Computed values

compound & symmetry & system & method & remark & ionization energy [eV] \\
\hline
Bi$_2$EuO$_4$I(102) surface & P4/mmm, tetragonal & O termination above O and EuBi$_2$I, from the bulk band edges & r2SCAN & - & 5.82 \\
InAgSiSe$_4$(110) surface & I-4, tetragonal & half a plane of Se termination above Se and AgSi, from the bulk band edges & r²SCAN+rVV10 & - & 6.67 \\
potassium gadolinium double molybdate (KGdMo$_2$O$_8$) & P-1, triclinic & (01-1) surface plane, O termination above O and 2 O, from the bulk band edges & r2SCAN & - & 7.92 \\
CuTi$_2$O$_{10}$P$_2$(10-2) surface & P2$_1$/c, monoclinic & O termination above Ti, from the bulk band edges & HSE06 & - & 8.57 \\
NbSr$_2$Li$_3$N$_4$(001) surface & Pnnm, orthorhombic & 2 Li (out of Li$_2$SrN$_2$) termination above SrN$_2$ (out of Li$_2$SrN$_2$) and Li$_2$Sr$_2$Nb$_2$N$_4$, from the bulk band edges & HSE06 & - & 3.28 \\
NiRuF6 & R-3 & (01-12) surface, ending in half a plane of F over 2 F, NiRu, 2 F, 2 F and 2 F, from the bulk band edges & HSE06 & - & 8.86 \\
RbMnF$_4$·H$_2$O(10-1) surface & C2/c, monoclinic & H termination above HO, from the bulk band edges & r²SCAN+U & - & 6.45 \\
MoBiO$_4$F(001) surface & C2/m, monoclinic & O termination above Mo, from the bulk band edges & HSE06 & - & 9.48 \\
Ba5Ta4O15 & P-3m1 & (0001) surface, ending in Ba over 3 O, from the bulk band edges & r2SCAN & - & 5.12 \\
GeF2 & Pnma & (110) surface, ending in Ge over F, from the bulk band edges & HSE06 & - & 7.58 \\
BaPr2ZnO5 & I4/mcm & (101) surface, ending in half a plane of O over Pr, from the bulk band edges & HSE06 & 4f levels left out & 6.03 \\
TbNaP$_2$S$_6$(101) surface & P-1, triclinic & 2 S termination above S, from the bulk band edges & HSE06 & 4f levels left out & 6.65 \\
TaInSr$_2$O$_6$(11-1) surface & C2/m, monoclinic & Sr$_2$O$_2$ termination above O, from the bulk band edges & HSE06 & - & 5.27 \\
Tm2(C2O4)3·6H2O & P-1 & (-121) surface, ending in TmC2O6H5 over CO3H, from the bulk band edges & HSE06 & 4f levels left out & 8.31 \\
InMg$_2$AgTe$_4$(101) surface & I-42m, tetragonal & half a plane of Ag termination above Te, from the bulk band edges & HSE06 & - & 5.87 \\
ordered Mg$_{0.5}$Cd$_{0.5}$Te(001) surface & Amm2, orthorhombic & half a plane of Mg termination above Te, from the bulk band edges & r²SCAN+rVV10 & - & 6.17 \\